DFT results

| compound | symmetry | system | method | result |
|---|---|---|---|---|
| 4H-strontium manganese trioxide | P6$_3$/mmc, hexagonal | (10-11)-oriented surface, top layer O (out of SrO$_3$), then Sr and, on the other side, top layer SrO$_2$ (out of SrO$_3$), then Sr | r2SCAN+U | surface energy averaged over both terminations 1.22 J m-2; E − E$_{VBM}$ of occupied surface states 0.16 eV; energy separation of unfilled surface states below the conduction-band bottom 0.57 eV; average isotropic surface stress (positive = tensile) 0.3 N/m |
| Pt$_2$CuCa$_7$O$_{12}$ | C2, monoclinic | (001)-oriented surface, top layer O, then 2 Ca and, on the other side, top layer Ca, then O | r2SCAN | surface energy averaged over both terminations 1.35 J m-2; E − E$_{VBM}$ of occupied surface states 0.21 eV; energy separation of unfilled surface states below the conduction-band bottom 0.73 eV; average isotropic surface stress (positive = tensile) 1.1 N/m |
| Co$_2$FeMn | P4/mmm, tetragonal | (101)-oriented surface, top layer Co, then Mn and, on the other side, top layer Fe, then Co | r2SCAN | surface energy averaged over both terminations 2.62 J m-2; average isotropic surface stress (positive = tensile) 1.1 N/m |
| Ca2MgO3 | P-3m1 | (10-11) surface, ending in half a plane of Ca over O and Ca and, on the other side, ending in half a plane of Ca over O and Mg | r2SCAN | surface energy averaged over both terminations 1.20 J m-2; E − E$_{VBM}$ of occupied surface states 0.15 eV; energy separation of unfilled surface states below the conduction-band bottom 1.69 eV; average isotropic surface stress (positive = tensile) 1.5 N/m |
| LaPdCu | P-6m2 | (0001) surface, ending in La over PdCu and, on the other side, ending in PdCu over La | r2SCAN | surface energy averaged over both terminations 1.22 J m-2; average isotropic surface stress (positive = tensile) 0.7 N/m |
| Ag$_2$SrGe$_2$ | I4/mmm, tetragonal | (001)-oriented surface, top layer Ge, then Sr and, on the other side, top layer 2 Ag, then Ge | r2SCAN | surface energy averaged over both terminations 1.04 J m-2; average isotropic surface stress (positive = tensile) -0.3 N/m |
| Sn$_3$In$_4$O$_{12}$ | P1, triclinic | (01-1)-oriented surface, top layer 2 O, then O, O and O and, on the other side, top layer O, then O and 3 O | r2SCAN | surface energy averaged over both terminations 1.08 J m-2; E − E$_{VBM}$ of occupied surface states 0.54 eV; average isotropic surface stress (positive = tensile) 3.7 N/m |
| HgCdTeSe | R3m | (10-11) surface, ending in Te over Cd and, on the other side, ending in Hg over Se | r2SCAN+rVV10 | surface energy averaged over both terminations 0.59 J m-2; average isotropic surface stress (positive = tensile) 0.0 N/m |
| Ho2Zn17 | R-3m | (10-11) surface, ending in 2 Zn over Ho and, on the other side, ending in Zn over 2 Zn | r2SCAN | surface energy averaged over both terminations 1.28 J m-2; average isotropic surface stress (positive = tensile) 0.9 N/m |
| Ba3Ti4O9 | C2 | (100) surface, ending in O over BaO and, on the other side, ending in Ba over Ti | r2SCAN+U | surface energy averaged over both terminations 0.92 J m-2; E − E$_{VBM}$ of occupied surface states 0.32 eV; average isotropic surface stress (positive = tensile) 0.9 N/m |
| IrMoTa$_6$ | I4/mmm, tetragonal | (101)-oriented surface, top layer a half layer of Ta, then Ir and, on the other side, top layer a half layer of Ta, then Ta, Ta and Mo | r2SCAN | surface energy averaged over both terminations 3.17 J m-2; average isotropic surface stress (positive = tensile) 2.8 N/m |
| Ga$_4$Ti$_5$ | P6$_3$/mcm, hexagonal | (10-11)-oriented surface, top layer Ga, then Ti and Ga and, on the other side, top layer Ti, then Ga | r2SCAN | surface energy averaged over both terminations 1.78 J m-2; average isotropic surface stress (positive = tensile) 1.9 N/m |
| ScMnZnS$_4$ | Imma, orthorhombic | (101)-oriented surface, top layer a half layer of S, then Zn and, on the other side, top layer a half layer of S, then Mn$_2$Sc | r2SCAN | surface energy averaged over both terminations 0.81 J m-2; average isotropic surface stress (positive = tensile) 0.9 N/m |
| SnBeCu$_2$Se$_4$ | I-4, tetragonal | (110)-oriented surface, top layer a half layer of Se, then CuBe and, on the other side, top layer a half layer of Se, then Se and CuSn | r2SCAN | surface energy averaged over both terminations 0.56 J m-2; average isotropic surface stress (positive = tensile) 0.8 N/m |
| Ti5Si | R32 | (01-12) surface, ending in TiSi over Ti and, on the other side, ending in Ti over Ti and Ti | r2SCAN | surface energy averaged over both terminations 2.17 J m-2; average isotropic surface stress (positive = tensile) 2.0 N/m |
| Ag3PO4 | P-43n | (211) surface, ending in 2 O over Ag and, on the other side, ending in O over Ag | r2SCAN | surface energy averaged over both terminations 0.54 J m-2; E − E$_{VBM}$ of occupied surface states 0.17 eV; average isotropic surface stress (positive = tensile) 0.3 N/m |
| umangite (Cu$_3$Se$_2$) | - | (110)-oriented surface, top layer Cu$_2$Se$_2$, then Cu and, on the other side, top layer Cu, then Se | r2SCAN | surface energy averaged over both terminations 0.50 J m-2; average isotropic surface stress (positive = tensile) 0.8 N/m |
| InMg$_2$SrGe | I4mm, tetragonal | (001)-oriented surface, top layer a half layer of Sr, then Ge and, on the other side, top layer a half layer of Sr, then In | r2SCAN | surface energy averaged over both terminations 0.91 J m-2; average isotropic surface stress (positive = tensile) 0.9 N/m |
| LiO$_8$ | R-3m, rhombohedral | (01-12)-oriented surface, top layer a half layer of O, then a half layer of O and 2 O | r2SCAN | surface energy averaged over both terminations 0.23 J m-2; average isotropic surface stress (positive = tensile) 0.3 N/m |
| Be$_2$Re | P6$_3$/mmc, hexagonal | (10-11)-oriented surface, top layer a half layer of Re, then 2 Be and, on the other side, top layer a half layer of Re, then ReBe | r2SCAN | surface energy averaged over both terminations 3.41 J m-2; average isotropic surface stress (positive = tensile) 1.9 N/m |
| AlPtSi | F-43m, cubic | (111)-oriented surface, top layer Al, then Pt and, on the other side, top layer Si, then Pt | r2SCAN | surface energy averaged over both terminations 1.28 J m-2; average isotropic surface stress (positive = tensile) 0.1 N/m |
| Pd16S7 | I-43m | (100) surface, ending in half a plane of Pd over 3 S and, on the other side, ending in half a plane of Pd over 2 Pd and 2 S | r2SCAN | surface energy averaged over both terminations 1.23 J m-2; average isotropic surface stress (positive = tensile) 1.6 N/m |
| HgIn4Te2Se | P2/m | (10-1) surface, ending in half a plane of In over HgTe and, on the other side, ending in half a plane of In over In and TeSe | r2SCAN+rVV10 | surface energy averaged over both terminations 0.47 J m-2; average isotropic surface stress (positive = tensile) 0.9 N/m |
| ZnRh$_5$Sc$_2$B$_2$ | P4/mbm, tetragonal | (210)-oriented surface, top layer Rh$_2$B$_2$, then Rh and, on the other side, top layer Sc, then Sc and Rh$_3$Zn | r2SCAN | surface energy averaged over both terminations 2.24 J m-2; average isotropic surface stress (positive = tensile) 1.5 N/m |